Calculated properties

crystal & symmetry & case & method & remark & result & experiment \\
\hline
MnGeS$_{4}$ & C2/m & 2D slab, 2-layer stack & r2SCAN+rVV10 & - & cleaving energy 0.32 J/m^2 & - \\
ordered Ga$_{0.5}$Al$_{2.5}$N$_{2}$P & Cm & S incorporated on the P sublattice (site 2 of 2), substituted fraction x = 1/8 & DFT-HSE06 & - & computed widest band gap in the vicinity of the Fermi level 1.160 eV; computed electronic gap between occupied and empty levels 0.000 eV & - \\
Ir$_{2}$PdNi & R$\bar{3}$m & - & DFT-r2SCAN & - & mean atomic volume 13.6 Å³ per atom & - \\
In$_{2}$Te$_{3}$ & Cm & Sb incorporated on the Te sublattice (3-fold site), substituted fraction x = 1/21 & DFT-HSE06 & doubtful: a missing or small moment may come from starting with too little spin, or none & computed widest band gap in the vicinity of the Fermi level 0.945 eV & undoped In2Te3 (F-43m): band gap 1.2 eV \\
BaRuIrAs$_{2}$ & I$\bar{4}$m2 & - & DFT-PBEsol & - & N(E) within ~0.4 eV of E$_{F}$ 0.451 states/eV per atom & - \\
TiW6 & R-3 & (11-20) surface, 17.6 Å film & DFT-r2SCAN & - & N(E) within ~0.2 eV of E$_{F}$ 0.620 states/eV per atom & - \\
Ca$_{2}$Pd$_{2}$Bi & C2/c & (100) facet, slab thickness = 9.7 Å & r2SCAN+SOC & - & electron affinity (EA) 2.62 eV & - \\
Li$_{2}$BaSiSSe$_{3}$ & Cm & - & DFT (LDA) & - & electron effective mass m* 0.39 m_0 & - \\
CdC$_{4}$N$_{2}$H$_{4}$Cl$_{2}$ & C2/m & Te incorporated on the Cl sublattice, substituted fraction x = 1/4 & DFT (LDA) & doubtful: the k-mesh, or the interpolation on it, may be too coarse & total spin moment per cell 0.333 μ_B; largest on-site spin moment 0.189 μ_B & - \\
Zr$_{2}$TiGeO$_{8}$ & I$\bar{4}$ & neutral interstitial Zr, 24-atom host supercell & DFT-PBEsol & - & total spin moment per cell 0.000 μ_B & - \\
Hf$_{3}$SnO$_{8}$ & P2 & - & DFT-HSE06 & - & computed energy gap 5.50 eV & - \\
PtTeSe$_{4}$ & C2/m & As incorporated on the Se sublattice (2-fold site), substituted fraction x = 1/24 & PET-OMat-S (machine-learned potential) & doubtful: it includes the strain energy of another functional's geometry & substitutional energy 0.09 eV & - \\